Compound  Space group  System  Theory  Remark  Electron affinity (EA) [eV]
Ho$_2$CF$_2$  -  film with its surfaces parallel to the (11$\bar{2}$0) planes, about 7 Å thick, with Y for the outermost Ho  PBEsol  -  2.41
Ca$_2$MgO$_3$  Immm  (001)-oriented surface, 4.9 Å film  LDA  -  1.99
ordered Sn$_{0.6}$Ge$_{0.4}$S$_{0.4}$Se$_{1.6}$  Cm  two-dimensional crystal, 1 layer  r²SCAN+rVV10  doubtful  5.55
Hf3S4SeTe  Cm  sheet, 1 layer  HSE12s  -  4.84
CuBiSF$_2$  Cmcm  (100)-oriented surface, 7.7 Å film  PBEsol  -  3.66
Pd$_2$Se$_3$  -  two-dimensional crystal  r2SCAN  -  4.39
BaSe$_3$  Cmcm  (001)-oriented surface, 5.8 Å film  r2SCAN  -  3.86
Rb$_3$BAs$_2$  C2/c  (110)-oriented surface, 6.5 Å film  HISS  -  1.39
ordered Zr$_{0.5}$Ti$_{0.5}$O$_2$  P2/c  (010)-oriented surface, 10.2 Å film  PBEsol  -  4.78
Cs$_5$H$_4$Br  C2/m  (100)-oriented surface, 13.2 Å film  HSEsol  -  0.58
FeCr2Se4  C2/m  (010) surface, 7.2 Å film  HSE12  doubtful  5.09
Mo2SeTe3  C2/m  sheet, 1 layer  LDA  doubtful  3.97
Bi$_2$PoSe$_2$  R3m  two-dimensional crystal, 2 layers  TASK  doubtful  5.61
MgCu$_2$Se$_2$  R$\bar{3}$m  (11$\bar{2}$0)-oriented surface, 7.8 Å film  PBEsol  -  4.10
Mg$_2$SeI$_2$  R$\bar{3}$m  two-dimensional crystal, 2 layers  HSE06+D3  -  3.24
Be2ZnSe3  Cc  (010) surface, 16.9 Å film  optB86b-vdW  -  3.40
BeZnTe$_2$  Pmc2$_1$  (010)-oriented surface, 7.1 Å film  r2SCAN  -  3.00
HoVO$_4$  I4$_1$/amd  (100)-oriented surface, 3.6 Å film  PBEsol+U+SOC  -  3.53
RbSrCl₂Br  P4/mbm  (100) surface, 7.6 Å thin film  WC  -  2.09
Ba$_2$NbN$_3$  C2/c  (001)-oriented surface, 19.7 Å film  HSE12s  -  1.37
Ge$_5$Si  P2$_1$/m  (010)-oriented surface, 8.0 Å film, hydrogen-capped  LDA  -  3.57
As$_2$O$_3$  -  two-dimensional crystal  BLYP  -  1.98
MgCd2S2Te  P3m1  (11-20) surface, 10.6 Å film  r2SCAN  -  3.81
AlBN$_2$  P$\bar{4}$m2  (100)-oriented surface, 9.8 Å film  HSE12s  -  2.81